Q: What does r2SCAN+rVV10 give for SnTe2 (I4/mcm, #140)?
A: The density is 6.55 g/cm³, the energy above competing phases is 87 meV/atom, the cohesive energy is 2.90 eV/atom and the states at Fermi level is 0.07 per eV per atom.

Task: estimate the r2SCAN+rVV10 result for AgZn2InTe4 (Pm, #6).
Answer: density 5.83 g/cm³, energy above competing phases 24 meV/atom and cohesive energy 2.79 eV/atom

Q: What does r2SCAN+rVV10 give for ordered Mg0.5Hg0.5Te (P-4m2, #115)?
A: The density is 5.86 g/cm³, the energy above competing phases is 15 meV/atom and the cohesive energy is 2.47 eV/atom.

Task: estimate the r²SCAN result for orthorhombic Ba2LaCu3O7.
Answer: density 6.64 g/cm³, energy above competing phases 5 meV/atom, cohesive energy 5.07 eV/atom and states at Fermi level 0.23 per eV per atom

Q: What does r²SCAN give for beta-Ga2O3?
A: The density is 5.93 g/cm³, the energy above competing phases is -335 meV/atom and the cohesive energy is 4.93 eV/atom.
When Ga2O3 (C2/m) is measured, the density is 5.96 g/cm³ (β) and the cohesive energy is 4.9031 eV per atom (β, monoclinic, 0 K).

Q: What does r²SCAN give for ZrB (Pnma)?
A: The density is 6.23 g/cm³, the energy above competing phases is 60 meV/atom, the cohesive energy is 6.68 eV/atom and the states at Fermi level is 0.58 per eV per atom.
Experiment gives ZrB (cubic, Fm-3m) a density of 6.48 g/cm³ (theoretical density).

Q: What does r²SCAN give for Sr2ZnTeO6 (C2/m)?
A: The density is 6.13 g/cm³, the energy above competing phases is 6 meV/atom and the cohesive energy is 4.67 eV/atom.

Q: What does r²SCAN give for CsGaS3 (P21/c, #14)?
A: The density is 3.32 g/cm³, the energy above competing phases is 7 meV/atom and the cohesive energy is 3.46 eV/atom.

Task: estimate the r²SCAN result for Sc3TaO6 (Ia-3, #206).
Answer: density 5.73 g/cm³ and cohesive energy 7.10 eV/atom

Task: estimate the r²SCAN result for TaBe8Sn3Si4As16 (I-4).
Answer: density 4.86 g/cm³, energy above competing phases 83 meV/atom and cohesive energy 3.72 eV/atom

Task: estimate the r²SCAN result for K2HgGeTe4 (I-42m, #121).
Answer: density 5.26 g/cm³, energy above competing phases -10 meV/atom and cohesive energy 2.53 eV/atom

Q: What does r²SCAN give for V20Si3C8Cl (P422, #89) (no spin)?
A: The density is 6.07 g/cm³, the cohesive energy is 5.81 eV/atom and the states at Fermi level is 0.478 per eV per atom.

Q: What does r²SCAN give for In2SeS2 (I41md)?
A: The density is 3.96 g/cm³, the energy above competing phases is 42 meV/atom and the cohesive energy is 3.35 eV/atom.

Q: What does r²SCAN give for KLiSmTaO5 (P4/nmm)?
A: The density is 6.21 g/cm³ and the energy above competing phases is -10 meV/atom.

Task: estimate the r²SCAN result for Ta24Al6C18Cl (P-62m, #189) (no spin).
Answer: density 12.57 g/cm³, cohesive energy 7.72 eV/atom and states at Fermi level 0.322 per eV per atom

Q: What does r²SCAN give for HfTi2N4 (Pnma)?
A: The density is 7.66 g/cm³, the energy above competing phases is 76 meV/atom and the cohesive energy is 6.67 eV/atom.

Q: What does r²SCAN give for Sc7TaMo12O48 (P1, #1)?
A: The density is 3.24 g/cm³, the energy above competing phases is 33 meV/atom and the cohesive energy is 6.15 eV/atom.

Task: estimate the r²SCAN result for beta-Ge3N4.
Answer: density 5.27 g/cm³ and cohesive energy 4.56 eV/atom
Measurements on Ge3N4 (rhombohedral, R-3) find a density of 5.25 g/cm³ (pycnometry).

Q: What does optB88-vdW give for VSe2 (P63/mmc)?
A: The density is 5.65 g/cm³, the energy above competing phases is -54 meV/atom and the states at Fermi level is 0.48 per eV per atom.

Task: estimate the r2SCANh result for Zn8Ta7VO28 (Cm, #8) (no spin).
Answer: density 6.52 g/cm³

Q: What does r²SCAN give for face-centered cubic Cd?
A: The density is 8.60 g/cm³, the cohesive energy is 1.05 eV/atom and the states at Fermi level is 0.342 per eV per atom.
Experimentally, Cd (P63/mmc) has a density of 8.64 g/cm³ (given as specific gravity) and a cohesive energy of 111.8 kJ/mol (atomization enthalpy at 298 K, not 0 K).

Task: estimate the r2SCAN+rVV10 result for Si2Se (Cmcm, #63).
Answer: density 3.27 g/cm³, energy above competing phases 53 meV/atom, cohesive energy 4.31 eV/atom and states at Fermi level 0.01 per eV per atom

Task: estimate the r²SCAN result for AlMo4Se8 (F-43m).
Answer: density 6.43 g/cm³, energy above competing phases 8 meV/atom and cohesive energy 4.31 eV/atom

Q: What does r2SCAN+rVV10 give for ScIr2Ga7 (I4/mmm, #139)?
A: The density is 9.05 g/cm³, the energy above competing phases is 60 meV/atom, the cohesive energy is 4.56 eV/atom and the states at Fermi level is 0.43 per eV per atom.